Simulation summary

ordered HgTe0.75Se0.25 (P-43m, no. 215), S atom occupying a Se lattice site (S_Se), on 1 of 4 sublattice sites; r²SCAN; lattice parameter along the a axis 6.468 angstrom; average nearest-neighbor distance at the 4-coordinate dopant site 2.624 angstrom; relative change in mean atomic volume -0.716 %